We ran r²SCAN+rVV10 on a cubic MgO (110) slab model (rock salt, Fm-3m, 10 cation layers, no substrate) (2×2 slab, coverage of 7 H₂O per 50 Å² on each face) (remark: not checked against measurements) and found that its cation layer 1–2 spacing (surface layer = 1, avg. of both sides) is 1.535 Å, its cation layer 2–3 spacing (surface layer = 1, avg. of both sides) is 1.460 Å, its cation layer 3–4 spacing (surface layer = 1, avg. of both sides) is 1.488 Å, its cation layer 4–5 spacing (surface layer = 1, avg. of both sides) is 1.478 Å and its cation layer 5–6 spacing (surface layer = 1, avg. of both sides) is 1.482 Å.

When a free-standing (100) film of 4 cation layers cut from monoclinic (P21/c) ZrO2 (bare) is calculated with r²SCAN+rVV10 (remark: not checked against measurements), the cation layer 1–2 spacing (surface layer = 1, avg. of both sides) is 2.210 Å and the cation layer 2–3 spacing (surface layer = 1, avg. of both sides) is 2.814 Å.

We ran r²SCAN+rVV10 on a (11-20) slab in vacuum with 3 cation layers cleaved from bulk wurtzite ZnO (space group P6_3mc) (clean surface) (remark: not checked against measurements) and found that its cation layer 1–2 spacing (surface layer = 1, avg. of both sides) is 1.431 Å.

When an unsupported (01-12) slab of corundum-type α-Al₂O₃ (space group R-3c) containing 6 cation layers (indexing cell: 4.8 × 4.8 × 13.0 Å, adsorbates: none) is calculated with r²SCAN+rVV10 (remark: not checked against measurements), the cation layer 1–2 spacing (surface layer = 1, avg. of both sides) is 1.279 Å, the cation layer 2–3 spacing (surface layer = 1, avg. of both sides) is 2.118 Å and the cation layer 3–4 spacing (surface layer = 1, avg. of both sides) is 1.385 Å.